When the ligand transfer F* + AlH(CH3)2 → H* + AlF(CH3)2, which hands H to a top Hf atom (originally bonded to 5 F and 3 O) on fluorinated monoclinic HfO2(-111), with 18.3 F per nm² (1.31 nm² cell) is calculated with RPBE//r2SCAN+rVV10 (remark: not checked against measurements; the starting site has a lower form; the surface is metastable, as it has a lower form), the adsorption energy before reaction (negative if bound) is -0.56 eV.
When an N atom (bonded to 2 H and C, and to Si of the surface) of intact adsorbed BuNH2 on dried a-SiO₂ with strained, exposed Si atoms and 1.4 free OH groups per nm² (coverage 0.69 per nm²) is calculated with HSE06 ΔSCF on r2SCAN+rVV10 geometries (remark: its lab check passed, but had no case like this; one small patch, and a learned potential made the glass; the surface is metastable, as it has a lower form), the core-level N 1s binding energy (from the vacuum level of the adsorbate-free surface, calibrated to one measured line) is 407.53 eV.
We ran r2SCAN ΔSCF on a substitutional Mg impurity at the Zn site adjacent to a substitutional W impurity at the In site (MgZn–WIn) in InGaZnO₄ (indium gallium zinc oxide) in P2/m (Ga and Zn ordered in rows, charge +3, on the In site with 6 O at 2.15 to 2.21 Å, atom: W with 6 O at 1.87 to 2.05 Å, part of the defect) (remark: such values missed their lab check, which had only other elements) and found that its initial-state part of the W 4f shift (relative to W on Ga's site at charge +3) is -0.18 eV.
We ran harmonic transition-state theory on r2SCAN+rVV10//rev-vdW-DF2 on RuH₂(PF₃)₂* → RuH₂(PF₃)* + PF₃* on Ru(0001) (remark: the same calculation in rev-vdW-DF2 missed its lab check on barriers; a ligand is bound by another atom than usual; an earlier saddle may be higher) and found that its log10 of the forward rate constant in s⁻¹ (200 °C) is 8.3, its log10 of the forward rate constant in s⁻¹ (300 °C) is 9.1 and its log10 of the forward rate constant in s⁻¹ (400 °C) is 9.7.
We ran DFT-PBEsol on the band of the bend of SiH bonded to two Cl and Ge (the lower in wavenumber of 2 such; one mode per cell) at the reacting site after the step SiH2Cl2(g) → SiHCl2* + H* (at two bonded surface atoms (bare Ge and bare Ge)) on otherwise H-covered Si(110) (1.3 nm² cell) (remark: the product may have lower forms) and found that its harmonic wavenumber is 699 cm-1.